Crystal & Symmetry & Case & Theory & Result & observed \\
\hline
Li$_{3}$Ti$_{2}$V$_{3}$FeCo$_{4}$Ge$_{5}$ & Imm2, #44 & - & r²SCAN+rVV10 & density 6.88 g/cm³; energy above competing phases 63 meV/atom; cohesive energy 4.54 eV/atom & - \\
Sc$_{6}$Zr$_{2}$HC$_{6}$O & Fm$\bar{3}$m, #225 & spin-orbit: if heavy & r²SCAN with the coupling to phonons & Sommerfeld coefficient γ in r2SCAN, with any correction for spin-orbit coupling 6.68 mJ/(mol K²) & - \\
WO3 & P21/c & - & r²SCAN+U & electronic permittivity 5.27; lowest optical vibration at Γ 57 cm⁻¹; highest vibration at Γ, with the longitudinal shift 1072 cm⁻¹; lowest polar vibration 133 cm⁻¹; static birefringence 4.96 & WO3 (phase not stated): electronic permittivity 5 (298 K, evaporated film) \\
VBO$_{4}$ & P3$_{1}$21, #152 & - & DFT-r2SCAN & theoretical band gap 3.41 eV & - \\
(1 1 1) Cu3Au-type PtCu$_{3}$ surface & - & - & DFT-r2SCAN & work function 4.98 eV & - \\
TiV$_{2}$O$_{7}$ (titanium vanadium oxide) & Cmmm, #65 & - & r²SCAN+U, of the electrons alone, at long wavelengths & birefringence 0.296; refractive index 2.219 & - \\
Y$_{2}$Au$_{3}$Al$_{5}$ intermetallic & Cmc2$_{1}$, #36 & - & DFT-r2SCAN & bulk modulus 106 GPa & - \\
L12 Pt$_{3}$Ga & - & - & DFT-r2SCAN & density 18.23 g/cm³; energy above competing phases 21 meV/atom; cohesive energy 5.43 eV/atom; states at Fermi level 0.68 per eV per atom & - \\
Ac2CuO4 & P4/nmm & - & r²SCAN+U & shear modulus 62 GPa; Young's modulus 161 GPa & - \\
KTlAl$_{2}$O$_{4}$ (potassium thallium aluminum oxide) & Pbca, #61 & temperature: 300 & Boltzmann equation in PET-MAD, on a structure that the potential relaxed and DFT didn't & mean lattice thermal conductivity at 300 K by the Boltzmann equation in a learned potential 1.62 W/(m K); lattice thermal conductivity in its best direction at 300 K by the Boltzmann equation in a learned potential 1.82 W/(m K); lattice thermal conductivity in its worst direction at 300 K by the Boltzmann equation in a learned potential 1.38 W/(m K); ratio of the best direction's lattice thermal conductivity to the worst's at 300 K by the Boltzmann equation in a learned potential 1.32; mean lattice thermal conductivity with one isotope of each element at 300 K by the Boltzmann equation in a learned potential 1.63 W/(m K); mean width of the phonons, as a share of their frequency, at 300 K by the Boltzmann equation in a learned potential 4.33 % & - \\
LiBa$_{4}$AgRe$_{2}$N$_{8}$ & Pm, #6 & - & DFT-r2SCAN & net moment 0.00 μB/atom & - \\
Fe$_{4}$CoAlSi$_{4}$ (iron cobalt aluminum silicide) & R3m, #160 & - & DFT-r2SCAN & energy of formation -0.32 eV/atom & - \\
Y$_{3}$O$_{2}$NS & P6$_{3}$mc, #186 & - & DFT-r2SCAN & theoretical band gap 2.59 eV & - \\
Li$_{3}$La$_{2}$BiTe$_{2}$O$_{12}$ & I4$_{1}$22, #98 & temperature: 300 & DFT-r2SCAN & lattice thermal conductivity in its best direction at 300 K by the Boltzmann equation in r2SCAN 1.24 W/(m K); mean lattice thermal conductivity with one isotope of each element at 300 K by the Boltzmann equation in r2SCAN 1.18 W/(m K); share of the heat-carrying phonons' scattering that is by four-phonon collisions at 300 K by the Boltzmann equation in r2SCAN 15.8 %; free path beyond which half of the heat is carried at 300 K by the Boltzmann equation in r2SCAN 12.3 nm; lattice thermal conductivity along a at 300 K by the Boltzmann equation in r2SCAN 1.13 W/(m K); lattice thermal conductivity along b at 300 K by the Boltzmann equation in r2SCAN 1.13 W/(m K) & - \\
Zr$_{4}$N$_{3}$ (zirconium nitride) & P4/mmm, #123 & - & isotropic Eliashberg theory in r²SCAN & superconducting temperature by isotropic Eliashberg theory 15.4 K & - \\
SrMg$_{5}$P$_{4}$ (strontium magnesium phosphide) & P$\bar{3}$m1, #164 & - & Boltzmann equation in r²SCAN & share of the lattice thermal conductivity that is tunnelling between modes at 300 K by the Boltzmann equation in r2SCAN 11.29 %; ratio of the best direction's lattice thermal conductivity to the worst's at 300 K by the Boltzmann equation in r2SCAN 1.14; lattice thermal conductivity in its worst direction at 300 K by the Boltzmann equation in r2SCAN 2.13 W/(m K); mean width of the phonons, as a share of their frequency, at 300 K by the Boltzmann equation in r2SCAN 3.49 %; mean lattice thermal conductivity in r2SCAN at 300 K 2.3 W/(m K) & - \\